| compound | symmetry | case | theory | remark | result |
|---|---|---|---|---|---|
| Sc5C3As | C2/m, monoclinic | - | r2SCAN meta-GGA | - | net magnetization 0.0 μB per atom |
| Sn6IrRu | C2221, orthorhombic | - | r2SCAN meta-GGA | - | net magnetization 0.0 μB per atom |
| Ru2FeMnSc2 | Ama2, orthorhombic | - | r2SCAN meta-GGA | - | G 48 GPa; modulus of elasticity in tension 129 GPa |
| RuFeSr2O6 | P1, triclinic | (110) face | r2SCAN meta-GGA | may be polar | surface energy γ 1.4 J m⁻² |
| CoBi2Te5 | P-1, triclinic | - | r2SCAN+rVV10 | - | atomic volume 31 Å3/atom |
| Sc4CoPd3Bi4 | P-43m | - | r2SCAN+rVV10 | - | incompressibility 98 GPa |
| P4S10 | Cc, monoclinic | - | r2SCAN+D4 | - | G 3 GPa; modulus of elasticity in tension 8 GPa |
| CrNa2N2 | Ibam, orthorhombic | - | DFT (PBEsol) | the magnetic order is undecided | maximum local magnetic moment 0.29 Bohr magnetons; saturation magnetization 0.08 T; magnitude of the spin polarization at the Fermi level 85 %; ferromagnetic stabilization energy relative to the lowest competing magnetic order 0.0 meV per magnetic atom |